DFT results

| Formula | Symmetry | Case | Theory | Computed band gap [eV] |
|---|---|---|---|---|
| SnB2TiO6 | R-3 | -1.6% isotropic strain within the (11-20) plane | HSE | 2.99 |
| NiBaPF | P4/nmm | +1.6% isotropic strain within the (001) plane | HSE | 0.00 |